Q: What does DFT-r2SCAN give for the (0001) surface of Fe3Rh4Zn in R-3m (ending in half a plane of Zn over Rh)?
A: The surface energy γ is 2.36 J/m².

Task: estimate the DFT-HSE06 result for an Y self-interstitial in ScY5N6 in C2/m, No. 12 (remark: further charges may be stable).
Answer: (3+/2+) thermodynamic transition level above the valence band edge 1.07 eV, (3+/2+) thermodynamic transition level below the conduction band edge 0.00 eV, (2+/+) thermodynamic transition level above the valence band edge 1.07 eV, (2+/+) thermodynamic transition level below the conduction band edge 0.00 eV, (+/0) thermodynamic transition level above the valence band edge 1.07 eV and (+/0) thermodynamic transition level below the conduction band edge 0.00 eV

Task: estimate the DFT-r2SCAN result for a neutral Fe vacancy in FeCo7 in Fm-3m (Fe-rich).
Answer: defect formation energy 2.07 eV

Task: estimate the r²SCAN+rVV10 with HSE06 band edges result for a substitutional K impurity at the Ba site in ordered BaSe0.5S0.5 in R-3m, No. 166 (remark: further charges may be stable).
Answer: no. of unpaired electrons for defect charge 0 1 and no. of unpaired electrons for defect charge -1 0.00

Task: estimate the r²SCAN with HSE06 band edges result for a substitutional Mg impurity at the Al site in Al7YN8 in Cm, No. 8 (site at 0.1 0 0.67, multiplicity 2, Wyckoff letter a) (remark: further charges may be stable).
Answer: no. of unpaired electrons for defect charge 0 1 and no. of unpaired electrons for defect charge -1 0.00

Q: What does r²SCAN+rVV10 with HSE06 band edges give for a substitutional N impurity at the Se site in antifluorite disodium selenide?
A: The ZPL energy for hole capture by the -1 charge state is 2.33 eV, the reorganisation energy λ for hole capture by a centre of charge -1 is 0.60 eV, the average phonon energy for hole capture in charge state -1 is 25 meV, the Huang–Rhys factor S (lower bound, hole capture, q = -1) is 23.5, the crossing-point barrier for nonradiative multiphonon hole capture by the center in charge state -1 is 1.25 eV and the photoluminescence peak energy for radiative recombination of a valence-band hole with the defect in charge state -1 is 1.73 eV.

Task: estimate the DFT-r2SCAN result for the GaTb (110) surface in Cmcm, No. 63 (outermost layer Tb, subsurface Ga).
Answer: mean of the two principal surface stresses (tension positive) 0.1 N/m

Task: estimate the DFT-r2SCAN result for the bilayer ruthenate Ca3Ru2O7 (110) surface (outermost layer O (out of CaO), subsurface Ca (out of CaO) and O).
Answer: shift of the outer O atoms toward the vacuum, relative to the slab midplane -0.14 angstrom